crystal, space group, system, theory, remark, result
non-crystalline In-Zn oxide of metal composition In:Zn = 1:2, -, "Zn atom (neighbours O at 1.91, 1.98, 2.02 and 2.10 Å; nearest metal In at 2.91 Å; 2.51 Å from the defect) at an O vacancy (charge +2; the missing O was bonded to 1 In and 3 Zn; nearest metals Zn at 2.5 Å, In at 2.8 Å, Zn at 2.9 Å, Zn at 3.0 Å and Zn at 3.1 Å)", LAK on r²SCAN geometries, such values missed their lab check; a learned potential made the glass, ⁶⁷Zn NMR quadrupolar coupling parameter C_Q 55.3 MHz; quadrupole asymmetry parameter η 0.27
HfO2/Si(001), -, Hf atom (bonded to 7 O at 2.03 to 2.35 Å; 2.8 Å from the defect's centre; 3.1 Å into the amorphous HfO2 from the interface) at an O vacancy with added H (charge +1; 1.7 Å into the amorphous HfO2 from the interface) in a stack, r²SCAN ΔSCF on HSE06 geometries, atoms' shifts narrowly missed their lab check; one small model of the interface; atoms move off their sites; the passivant doesn't stay bonded at the defect; the frozen core made Hf's shifts 21% too large in test molecules, Hf 4f CLS vs. mean BE inside defect-free a-HfO2 0.25 eV
non-crystalline In-Zn oxide of metal composition In:Zn = 2:1, -, "In atom (with a share of the trapped electrons; neighbours O at 2.14, 2.15 and 2.22 Å; nearest metal Zn at 2.69 Å; 3.23 Å from the defect) at an O vacancy holding one H (charge -1; as H on metal; the missing O was bonded to 2 In and 2 Zn; nearest metals Zn at 2.1 Å, Zn at 2.2 Å, In at 2.5 Å, In at 2.5 Å and In at 3.2 Å)", HSE06 on r²SCAN geometries, "such values missed their lab check, which had only other elements; a learned potential made the glass; the structure isn't a minimum in HSE06; it may ionize in a larger cell; metals trap two of the electrons, and in HSE06 such forms are almost never as stable as charge +1; includes a lasting rearrangement of the glass", ¹¹⁵In quadrupolar coupling constant C_Q 236 MHz; quadrupole asymmetry parameter η 0.80
the reaction 4 Ti(CH3)Cl3(g) → Ti(s) + 3 TiCl4(g) + 4 CH3(g), -, -, ωB97M(2) with measured sublimation enthalpies, the same calculation in ωB97M-V missed its lab check, reaction enthalpy ΔH at T = 298 K 6.61 eV
beta-Ga2O3, "C2/m, no. 12", "Pt_Ga center, q = 0, S = 1/2, 6-fold coordinated Ga site with a mean O–Ga distance of 2.00 Å, approximate C1 symmetry", r²SCAN on HSE06 geometries, -, integrated spin density summed over all Ga sites 0.01 electrons; integrated spin density summed over all O sites 0.38 electrons; integrated spin density summed over all Pt sites 0.61 electrons
Nb5 cluster on Rh(111), -, most stable of the structures adsorbed flat, GGA-PBEsol, -, shortest Nb-Nb bond length in the cluster 2.84 Å; d_min to surface Rh 2.31 Å; sum of the Bader charges of the cluster atoms 3.20 e; net spin magnetisation of the cluster by Hirshfeld partitioning 0.0 μB; cluster–substrate binding energy excluding the relaxation of the detached cluster (positive = bound) 23.17 eV
bare β-Si3N4(0001), -, "band of the rock of CH3 bonded to N (mixed with the antisymmetric deformation of CH3 bonded to N; the highest in wavenumber of 3 such; one mode per cell) at the reacting site after the step SiMe3(NMe2) → SiMe3* + NMe2*, 1.5 nm² cell", GGA-PBEsol, "not checked against measurements; the product may have lower forms; rough, from few k-points", "integrated IR absorption intensity per cell, summed over both in-plane polarisations 26 km/mol"
reaction Ru(acac)2(CO)2* → Ru(acac)2(CO)* + CO* on Al-terminated RuAl(100) precovered with 2.5 CH3 per nm², -, "1.61 nm² cell, acac: acetylacetonate", RPBE//rev-vdW-DF2, the clean surface was searched harder than the layer; it binds differently on the clean surface, "ΔΔE_TS (covered − clean, each vs. gas phase) -0.91 eV"
rutile GeO2, -, "As_Ge-As_Ge, charge +1, spin 1/2, about C2v symmetry, nucleus: O with 1 As at 1.88 Å and 2 Ge at 1.88 to 1.93 Å, 1.88 Å from the atom with the most spin, mean of 2 alike", r²SCAN on HSE06 geometries, this charge is never the stable one, ¹⁷O C_Q 8.37 MHz; N↑ − N↓ in the atom's Voronoi cell 0.077 electrons
hexagonal NbSi2, "P6_222, no. 180", "Fe_Nb center, Δμ_i ≤ 0 and vacancy E_f ≥ 0 as the only bounds on the rich limits, no limits from other compounds", r2SCAN meta-GGA, not checked against measurements, "solution energy of Fe under Nb-rich conditions, relative to bulk Fe 2.41 eV; solution energy of Fe under Si-rich conditions, relative to bulk Fe 0.80 eV"
initially bare 4H-SiC(11-20) slab + 3.7 F nm⁻², -, 1.07 nm^2 surface supercell, r²SCAN+rVV10, -, "mean net atomic charge (Bader) before modification, surface Si that gains 1 added F neighbors 2.76 e; post-modification mean Bader charge of surface Si bound to 1 added F 3.07 e; mean d(Si–C) of intact back bonds, pre-modification, surface Si receiving 1 added F 1.796 Å; post-modification average Si–C back-bond distance (unbroken bonds) at surface Si sites with 1 added F 1.847 Å"
hydroxylated monoclinic HfO2(-111) surface bearing 2.3 terminal OH and 2.3 bridging OH per nm², -, "reaction O-H* + AsCl3 → O-AsCl2* + HCl (first ligand exchange), slab area 1.31 nm² per cell", r²SCAN+rVV10, the reference surface relaxed to a lower form; the surface rearranged as it relaxed, product bond length r(As–O) for the newly formed bond 1.72 Å
near-interface Si_Al in an a-Al2O3/a-SiO2 stack, -, "0.1 Å into the amorphous Al2O3 from interface 2, at a site bonded to 4 O, Fermi level at the VBM of amorphous Al2O3, against Si and fcc Al", HISS, one site in one model; a hybrid's energy for a metal is a doubtful reference; not checked against measurements, E_f (q = +1) -2.97 eV; E_f (q = 0) 3.46 eV
non-crystalline Ga-Zn oxide of metal composition Ga:Zn = 5:1, -, "O atom (bonded to 3 Ga; 3.30 Å from the defect) at an O vacancy (charge +2; the missing O was bonded to 3 Ga; nearest metals Ga at 2.2 Å, Ga at 2.4 Å, Ga at 2.5 Å, Ga at 2.5 Å and Ga at 2.8 Å)", r2SCAN meta-GGA, "not checked against measurements; a learned potential made the glass; includes a lasting rearrangement of the glass; without the cell's charged background, about 0.2 eV higher per unit of positive charge; with the core hole its sign may differ", "O 1s binding energy shift without final-state effects, relative to the O average in the defect-free film -0.20 eV; O 1s binding energy shift without final-state effects, relative to the same atom in the absence of the defect -0.16 eV"
alpha-quartz SiO2, "P3_221, no. 154", "Hf_Si-Hf_Si, charge +1, spin 1/2, about C1 symmetry, nucleus: O with 2 Hf at 2.08 to 2.14 Å, with the most spin", HSE06 hybrid DFT, -, principal component of A(¹⁷O) with the smallest absolute value 85.0 MHz; intermediate-magnitude principal value of the ¹⁷O hyperfine tensor 86.3 MHz; ¹⁷O HFC principal value A_ii (greatest in magnitude) -296 MHz; core-polarisation term of the isotropic ¹⁷O HFCC 108 MHz
elementary step CH3CH(CH3)NH* + * → CH3CH(CH3)N* + H* on NiAl(100) with Al termination, -, -, harmonic transition-state theory on rev-vdW-DF2, this method missed its lab check on barriers, "lg(k_fwd/s⁻¹) at 200 °C 2.6; lg(k_fwd/s⁻¹) at 300 °C 4.5; lg(k_fwd/s⁻¹) at 400 °C 5.9; log10 k_b (s⁻¹ per site, unit coverages) at 300 °C 5.1"
hydroxylated (0001) surface of α-Al2O3 with a bridging OH density of 15.3 nm⁻², -, "reaction O-Al(OiPr)2* + H2O → O-Al(OH)(OiPr)* + iPrOH (co-reactant's ligand exchange; following O-H* + Al(OiPr)3 → O-Al(OiPr)2* + iPrOH; the grafted Al is bonded to one O and two OH of the surface), periodic surface cell, 1.37 nm²", HSE06-D3(BJ)//r²SCAN+rVV10, not checked against measurements, "adsorption energy prior to reaction, negative for binding -0.62 eV; energy of the separated products relative to the separated reactants 0.17 eV; energy of the separated products relative to the separated reactants, at the best site found 0.09 eV; ΔE_rxn from the separated reactants to the adsorbed products, prior to desorption -0.29 eV; product desorption energy 0.46 eV"
"a C dangling bond (backed by three C, a C on a Si site of the top layer) with added O near the interface of SiO2 on the polar faces of 4H-SiC (model 4)", -, "1.1 Å into the 4H-SiC from interface 1, the Si face, (0001), of 4H-SiC against SiO2", HSE06 hybrid DFT, "one site in one model; the site was built around H, so may be tight; a lower structure may be missing; the defect moves or rebonds away from this site; not checked against measurements", "O binding energy at fixed charge state q = 0 (free-atom reference, positive = bound) 4.31 eV; O binding energy E_b (free-atom reference, positive if bound, E_F at 4H-SiC midgap) 4.31 eV"
layered hexagonal (held flat) GaN with Mg on 6.25% of the cation sites and Mo on 2.08% of the cation sites, -, "stress-free, one quasi-random Ga44Mg3MoN48 cell", r²SCAN+rVV10, not checked against measurements, total energy difference with respect to the wurtzite phase 411.8 meV per formula unit
a-InGaZnO (In:Ga:Zn = 2:1:3), -, "O atom (bonded to 1 In and 3 Zn; 2.86 Å from the defect) at an O vacancy (charge +2; the missing O was bonded to 1 In, 1 Ga and 2 Zn; nearest metals Zn at 2.1 Å, Zn at 2.3 Å, In at 2.4 Å, Ga at 2.4 Å and Zn at 3.3 Å)", HSE06 on r²SCAN geometries, such values missed their lab check; a learned potential made the glass, electric quadrupole coupling constant C_Q of the O-17 nucleus 2.21 MHz
exchange reaction SiH2ClCH3(g) + AlH3(g) → SiH3Cl(g) + AlH2(CH3)(g), -, -, transition-state theory with Eckart tunneling on ωB97M-V//ωB97X-D3(BJ), not checked against measurements, base-10 logarithm of the limiting high-pressure rate constant k_∞ in cm³ molecule⁻¹ s⁻¹ at 100 °C -25.8; base-10 logarithm of the limiting high-pressure rate constant k_∞ in cm³ molecule⁻¹ s⁻¹ at 200 °C -23.3; base-10 logarithm of the limiting high-pressure rate constant k_∞ in cm³ molecule⁻¹ s⁻¹ at 300 °C -21.6; base-10 logarithm of the limiting high-pressure rate constant k_∞ in cm³ molecule⁻¹ s⁻¹ at 400 °C -20.4
tetragonal CuAl2, "I4/mcm, no. 140", "tantalum atoms randomly occupying aluminum lattice sites, c = 2.9/100 per lattice site, or 4% relative to Al sites only", r²SCAN on PBEsol geometries, -, estimated relative weight of Cu states in the Fermi-level PDOS 46 %; estimated relative weight of Al states in the Fermi-level PDOS 35 %; estimated relative weight of Ta states in the Fermi-level PDOS 19 %
elementary step SiI3N(C(CH3)(NCH3))(CH3)* → SiI3* + Me-amd* on CoSi2(110) with mixed Co/Si termination, -, "Me-amd: N,N'-dimethylacetamidinate", harmonic transition-state theory on RPBE//rev-vdW-DF2, "a lower, chelated state may have been missed; the saddle is mainly another motion than the bond's breaking; further bonds break past the saddle; the reactant is unbound in this method, so this means little", lg(k_fwd/s⁻¹) at 200 °C 13.0; lg(k_fwd/s⁻¹) at 300 °C 13.1; lg(k_fwd/s⁻¹) at 400 °C 13.1
a single P adatom on Mo(211), -, -, GGA-PBEsol, not checked against measurements, "adatom adsorption energy, E_ads = E(slab+atom) − E(slab) − E(atom) -6.417 eV"
a-InGaZnO (In:Ga:Zn = 2:3:1), -, "O atom (neighbours Ga at 1.90 Å (which has 4 O), Ga at 1.90 Å (4 O), Zn at 2.00 Å (4 O), Zn at 2.15 Å (4 O)), pristine structure from quench run 8", r2SCAN meta-GGA, not checked against measurements; a learned potential made the glass, "O 1s binding energy shift without final-state effects, relative to the O average in the defect-free film 0.87 eV"
H-terminated Si(110) (apart from the reaction site), -, "band of the rock of GeH3 bonded to Si (mixed with the motion of the slab's own bonds; 2 modes per cell) at the reacting site after the step Ge2H6(g) → GeH3* + GeH3* (at two bonded surface atoms (bare Si and bare Ge)), supercell cross-section 1.3 nm²", GGA-PBEsol, the product may have lower forms, intensity-weighted band centre (harmonic) 459 1/cm
adlayer of dmap on Ni/Si-terminated NiSi(010) (axes b < a < c), -, "1.73 nm² cell, dmap: 1-dimethylamino-2-propoxide", rev-vdW-DF2, not checked against measurements, "E_form per adsorbate (average), coverage 0.6 nm⁻², gas-phase references CH4, H2O, NH3 and H2 2.13 eV; E_form per adsorbate (average), coverage 1.2 nm⁻², gas-phase references CH4, H2O, NH3 and H2 2.16 eV; E_form per adsorbate (average), coverage 1.7 nm⁻², gas-phase references CH4, H2O, NH3 and H2 2.45 eV; E_form per adsorbate (average), coverage 2.3 nm⁻², gas-phase references CH4, H2O, NH3 and H2 2.63 eV; E_form per adsorbate (average), coverage 2.9 nm⁻², gas-phase references CH4, H2O, NH3 and H2 2.87 eV; E_form per adsorbate (average), coverage 3.5 nm⁻², gas-phase references CH4, H2O, NH3 and H2 3.09 eV"
Si-Si bond-cleavage reaction of Si(OH)3-SiH2BH3⁻ with OH⁻ in aqueous medium (B-doped Si cluster model), -, "3 extra explicit H2O, [etchant] = 1 M, associative pathway", DLPNO-CCSD(T)/CBS//B3LYP-D4 plus ωB97M-V/SMD solvation, this method missed its lab check; continuum solvation is poor at so high a charge, ΔG‡ at 25 °C (maximum rise in G from the reactants or any prior minimum) 83.9 kJ/mol; log10 of the per-bond transition state theory rate in s⁻¹ at 25 °C in 1 M etchant -1.9
hexagonal BN, -, "B_N-N_B, at the measured lattice, charge +1, spin 1/2, about Cs symmetry, nucleus: N with 3 B at 1.41 to 1.46 Å, 2.92 Å from the atom with the most spin", HSE06 hybrid DFT, -, isotropic ¹⁴N hfcc 2.48 MHz; dipolar hyperfine coupling T of ¹⁴N (A∥ = A_iso + 2T) 3.21 MHz; ¹⁴N nuclear quadrupole coupling constant -1.01 MHz; η 0.02; N↑ − N↓ in the atom's Voronoi cell 0.061 electrons; atomic s spin population ρ_s (PAW sphere) 0.002 electrons
"a-Si2N2O with 1.7 NH2/nm², 3.4 OH/nm² and 3.4 NH/nm²", -, "F atom (bonded to Hf; one of 2 alike) of intact adsorbed HfF4, surface concentration Γ = 0.85 nm⁻²", HSE06 ΔSCF on r²SCAN+rVV10 geometries, "its lab check passed, but had no case like this; one small patch, and a learned potential made the glass; the surface is metastable, as it has a lower form", "F 1s core ionization energy (relative to the vacuum level of the surface with no adsorbate, calibrated using one experimental peak) 689.45 eV"
bixbyite Y2O3, -, "Ca_Y-N_O, charge +1, spin 1/2, on the Y site with 6 O at a mean 2.28 Å, about C1 symmetry, nucleus: Y with 5 O at 2.21 to 2.33 Å and 1 N at 2.61 Å, 2.61 Å from the atom with the most spin", PBEsol on HSE06 geometries, -, N↑ − N↓ in the atom's Voronoi cell 0.018 electrons
wurtzite AlN, P63mc, "Ni on Al's site, charge +1, spin 1, about C3v symmetry, nucleus: Al with 4 N at 1.88 to 1.90 Å, 3.14 Å from the atom with the most spin, mean of 6 alike", PBEsol on HSE06 geometries, may be spin-contaminated; the isotropic part lacks core polarization, ²⁷Al Fermi contact coupling A_iso 3.37 MHz; b(²⁷Al) = (A_∥ − A_iso)/2 1.08 MHz